Simulation summary

Calculations on a monoclinic Hf₂PtGa₂(001) slab (space group #12) (t_film = 8.6 Å) with WC yield a vacuum work function of 4.00 eV.

Calculations on HfZrN2O (space group I4mm) with HSE06 yield a heat of formation of -2.28 eV/atom.

Calculations on a sheet of TiGeTe4 (space group Cmc21) (2 layers) with r2SCAN+D3(BJ) (remark: doubtful) yield a hole conductivity effective mass (directional harmonic mean) of 0.667 m_e.

With LDA, we obtain for Cd replacing In (Cd(In)) (site 2 of 4) in orthorhombic ordered In₀.₇₅Ga₀.₂₅As (space group #38) (1/12 substitution) a calculated energy gap between occupied and unoccupied states of 0.000 eV.